Computed values

Dy2Zn(SO4)2(TeO3)2 in P-1, No. 2 by r2SCAN meta-GGA -> rms displacement along one axis at 298 K (Dy) 0.079 Å, rms displacement along one axis at 298 K (Zn) 0.090 Å, rms displacement along one axis at 298 K (Te) 0.082 Å, rms displacement along one axis at 298 K (S) 0.083 Å, rms displacement along one axis at 298 K (O) 0.107 Å
NiScF5 in C2/c, No. 15 by r2SCAN+U -> rms displacement along one axis at 298 K (Ni) 0.072 Å, rms displacement along one axis at 298 K (Sc) 0.076 Å, rms displacement along one axis at 298 K (F) 0.117 Å